DFT results

When Bi on a lattice site neighboring C on a lattice site in Si (charge 0, spin 1/2, about C3v symmetry, nucleus: Si with 4 Si at 2.35 to 2.36 Å, 8.14 Å from the atom with the most spin, mean of 3 alike) is calculated with HSE06 (remark: the isotropic part lacks core polarization), the principal ²⁹Si hyperfine value (smallest in size) is -17.2 MHz, the principal ²⁹Si hyperfine value (middle in size) is -18.0 MHz and the principal ²⁹Si hyperfine value (largest in size) is -21.3 MHz.
When substitutional P on the Si site neighboring a Si vacancy in zinc-blende CSi (3C polytype, charge 0, spin 3/2, about Cs symmetry, nucleus: Si with 4 C at 1.83 to 1.92 Å, 4.91 Å from the atom with the most spin, mean of 2 alike) is calculated with HSE06 (remark: the isotropic part lacks core polarization), the principal ²⁹Si hyperfine value (smallest in size) is 9.73 MHz, the principal ²⁹Si hyperfine value (middle in size) is 10.1 MHz and the principal ²⁹Si hyperfine value (largest in size) is 10.5 MHz.
When substitutional B on the Si site neighboring antisite O on the N sublattice in sinoite (N2OSi2) (charge +1, spin 1/2, about C1 symmetry, nucleus: Si with 1 O at 1.61 Å and 3 N at 1.70 to 1.84 Å, 1.84 Å from the atom with the most spin) is calculated with HSE06 (remark: the isotropic part lacks core polarization), the principal ²⁹Si hyperfine value (smallest in size) is 23.3 MHz, the principal ²⁹Si hyperfine value (middle in size) is 23.7 MHz and the principal ²⁹Si hyperfine value (largest in size) is 24.5 MHz.
When Se on N's site in β-Si3N4 (P63/m) (charge -2, spin 1/2, on the N site with 3 Si at a mean 1.74 Å, about C1 symmetry, nucleus: Si with 3 N at 1.78 to 1.81 Å and 1 Se at 2.33 Å, with the most spin) is calculated with HSE06 (remark: this charge is never the stable one; the isotropic part lacks core polarization), the principal ²⁹Si hyperfine value (smallest in size) is -407 MHz, the principal ²⁹Si hyperfine value (middle in size) is -416 MHz and the principal ²⁹Si hyperfine value (largest in size) is -512 MHz.